Calculated properties

With DFT-PBEsol, we obtain for Be3Cd5S8 (space group R3m) an elastic constant C13 of 49.65 GPa, an elastic constant C33 of 149.5 GPa, an elastic constant C44 of 19.69 GPa, a Poisson's ratio (Hill average) of 0.350, a longitudinal speed of sound in a polycrystal of 4.752 km/s and a transverse speed of sound in a polycrystal of 2.283 km/s.
Calculations on tetragonal VIr₂Rh (space group P4/mmm, no. 123) with BEEF-vdW yield an elastic constant C13 of 196.6 GPa, an elastic constant C33 of 458.0 GPa, an elastic constant C44 of 233.3 GPa, a Poisson's ratio (Hill average) of 0.228, a longitudinal speed of sound in a polycrystal of 5.832 km/s and a transverse speed of sound in a polycrystal of 3.463 km/s.
With DFT-HSE06, we obtain for tetragonal Ti₃Ge (space group I4/mmm, no. 139) an elastic constant C13 of 75.73 GPa, an elastic constant C33 of 257.4 GPa, an elastic constant C44 of 101.2 GPa and a Poisson's ratio (Hill average) of 0.270.
With DFT-PBEsol, we obtain for tetragonal CdHfZn (space group I4mm, no. 107) an elastic constant C13 of 76.66 GPa, an elastic constant C33 of 138.7 GPa, an elastic constant C44 of 70.10 GPa, a Drude plasma energy (mean over directions) of 5.102 eV, a Drude plasma energy (in the basal plane) of 5.721 eV and a Drude plasma energy (along c) of 3.553 eV.
With DFT-PBEsol, we obtain for hexagonal LiZrNO (space group P6̄m2, no. 187) an elastic constant C13 of 63.96 GPa, an elastic constant C44 of 95.04 GPa and a Poisson's ratio (Hill average) of 0.330.
With DFT-PBEsol, we obtain for rhombohedral ordered AlP₀.₁₂₅As₀.₃₇₅Sb₀.₅ (space group R3m, no. 160) an elastic constant C13 of 33.90 GPa, an elastic constant C33 of 123.8 GPa, an elastic constant C44 of 28.96 GPa, a Poisson's ratio (Hill average) of 0.272, a Vickers hardness (empirical estimate) of 5.048 GPa and a longitudinal speed of sound in a polycrystal of 5.241 km/s.
Calculations on tetragonal B₂PN (space group I4̄2d, no. 122) with DFT-PBEsol yield an elastic constant C13 of 126.2 GPa, an elastic constant C33 of 462.4 GPa, an elastic constant C44 of 258.8 GPa, a Poisson's ratio (Hill average) of 0.146, a Vickers hardness (empirical estimate) of 34.01 GPa and a longitudinal speed of sound in a polycrystal of 12.93 km/s.
Calculations on BaZrAs2O8 (space group P-3m1) with DFT-PBEsol yield an elastic constant C13 of 25.34 GPa, an elastic constant C33 of 79.51 GPa, an elastic constant C44 of 36.21 GPa, a Poisson's ratio (Hill average) of 0.267, a longitudinal speed of sound in a polycrystal of 4.993 km/s and a transverse speed of sound in a polycrystal of 2.813 km/s.
With DFT-PBEsol, we obtain for rhombohedral CuSnAsTe (space group R3m, no. 160) an elastic constant C13 of 37.64 GPa, an elastic constant C33 of 97.50 GPa, an elastic constant C44 of 18.90 GPa, a Poisson's ratio (Hill average) of 0.351, a longitudinal speed of sound in a polycrystal of 3.744 km/s and a transverse speed of sound in a polycrystal of 1.794 km/s.
Calculations on tetragonal Ba₂CaRuO₆ (space group I4/m, no. 87) with DFT-PBEsol (remark: not the ground state) yield an elastic constant C13 of 76.10 GPa, an elastic constant C33 of 216.2 GPa, an elastic constant C44 of 19.93 GPa, a largest spin moment on one atom of 1.005 μB, a Poisson's ratio (Hill average) of 0.349 and a longitudinal speed of sound in a polycrystal of 5.422 km/s.
Calculations on B4P2AsSb (space group P-4m2) with GFN1-xTB (tight binding) yield an elastic constant C13 of 86.84 GPa, an elastic constant C33 of 265.2 GPa, an elastic constant C44 of 130.7 GPa, a Poisson's ratio (Hill average) of 0.192, a Vickers hardness (empirical estimate) of 17.27 GPa and a longitudinal speed of sound in a polycrystal of 7.987 km/s.
With DFT-PBEsol, we obtain for tetragonal Ti₂ZnSn (space group I4/mmm, no. 139) an elastic constant C13 of 93.24 GPa, an elastic constant C33 of 182.8 GPa, an elastic constant C44 of 103.0 GPa, a Drude plasma energy (mean over directions) of 4.024 eV, a Drude plasma energy (in the basal plane) of 4.259 eV and a Drude plasma energy (along c) of 3.507 eV.
With DFT-PBEsol, we obtain for Mg2CdZn2S5 (space group I-4m2) an elastic constant C13 of 56.85 GPa, an elastic constant C33 of 86.03 GPa, an elastic constant C44 of 30.29 GPa, a Poisson's ratio (Hill average) of 0.346, a longitudinal speed of sound in a polycrystal of 5.251 km/s and a transverse speed of sound in a polycrystal of 2.546 km/s.
Calculations on hexagonal NaCdP (space group P6₃/mmc, no. 194) with DFT-PBEsol yield an elastic constant C13 of 16.02 GPa, an elastic constant C33 of 23.39 GPa, an elastic constant C44 of 15.22 GPa, a Poisson's ratio (Hill average) of 0.266, a longitudinal speed of sound in a polycrystal of 3.885 km/s and a transverse speed of sound in a polycrystal of 2.193 km/s.
With DFT-PBEsol, we obtain for trigonal Mo₂Zn (space group P3̄m1, no. 164) an elastic constant C13 of 132.2 GPa, an elastic constant C33 of 380.7 GPa, an elastic constant C44 of 59.26 GPa, a Drude plasma energy (mean over directions) of 5.160 eV, a Drude plasma energy (in the basal plane) of 5.383 eV and a Drude plasma energy (along c) of 4.683 eV.
With DFT-HSE06, we obtain for tetragonal VPdAl₂ (space group P4/mmm, no. 123) an elastic constant C13 of 122.9 GPa, an elastic constant C33 of 213.1 GPa, an elastic constant C44 of 94.55 GPa, a Poisson's ratio (Hill average) of 0.322, a longitudinal speed of sound in a polycrystal of 6.296 km/s and a transverse speed of sound in a polycrystal of 3.224 km/s.
Calculations on hexagonal NbS (space group P6̄m2, no. 187) with DFT-r2SCAN yield an elastic constant C13 of 123.0 GPa, an elastic constant C33 of 386.7 GPa, an elastic constant C44 of 118.9 GPa, a Poisson's ratio (Hill average) of 0.262, a longitudinal speed of sound in a polycrystal of 7.051 km/s and a transverse speed of sound in a polycrystal of 4.003 km/s.
With DFT-PBEsol, we obtain for CrCu8 (space group I4/mmm) an elastic constant C13 of 140.4 GPa, an elastic constant C33 of 197.4 GPa, an elastic constant C44 of 89.83 GPa, a largest spin moment on one atom of 3.172 μB, a Poisson's ratio (Hill average) of 0.342 and a longitudinal speed of sound in a polycrystal of 5.139 km/s.
With DFT (LDA), we obtain for hexagonal CsAgTe (space group P6̄m2, no. 187) an elastic constant C13 of 14.44 GPa, an elastic constant C33 of 38.36 GPa, an elastic constant C44 of 14.45 GPa, a Poisson's ratio (Hill average) of 0.277, a longitudinal speed of sound in a polycrystal of 3.110 km/s and a transverse speed of sound in a polycrystal of 1.727 km/s.
With DFT-PBEsol, we obtain for tetragonal ordered Cs₀.₅K₀.₅MgSb (space group P4mm, no. 99) an elastic constant C13 of 11.71 GPa, an elastic constant C33 of 22.71 GPa, an elastic constant C44 of 7.79 GPa, a Poisson's ratio (Hill average) of 0.244, a longitudinal speed of sound in a polycrystal of 3.055 km/s and a transverse speed of sound in a polycrystal of 1.777 km/s.
Calculations on hexagonal MgCo₅ (space group P6̄2m, no. 189) with DFT-PBEsol yield an elastic constant C13 of 122.3 GPa, an elastic constant C33 of 345.2 GPa, an elastic constant C44 of 73.31 GPa, a largest spin moment on one atom of 1.536 μB, a Poisson's ratio (Hill average) of 0.312 and a longitudinal speed of sound in a polycrystal of 5.504 km/s.
With DFT-PBEsol, we obtain for hexagonal Ti₂V₃CN₄ (space group P6̄m2, no. 187) an elastic constant C13 of 113.3 GPa, an elastic constant C33 of 837.9 GPa, an elastic constant C44 of 105.3 GPa, a largest spin moment on one atom of 0.247 μB, a Poisson's ratio (Hill average) of 0.272 and a longitudinal speed of sound in a polycrystal of 9.466 km/s.
With DFT-PBEsol, we obtain for W2RuPt (space group P4/mmm) an elastic constant C13 of 227.2 GPa, an elastic constant C33 of 554.4 GPa, an elastic constant C44 of 225.3 GPa, a Poisson's ratio (Hill average) of 0.269, a longitudinal speed of sound in a polycrystal of 5.576 km/s and a transverse speed of sound in a polycrystal of 3.135 km/s.
Calculations on rhombohedral CsBrCl₂ (space group R3̄m, no. 166) with DFT-HSE06 yield an elastic constant C13 of 3.52 GPa, an elastic constant C33 of 26.98 GPa, an elastic constant C44 of 3.61 GPa, a Poisson's ratio (Hill average) of 0.296, a longitudinal speed of sound in a polycrystal of 2.145 km/s and a transverse speed of sound in a polycrystal of 1.155 km/s.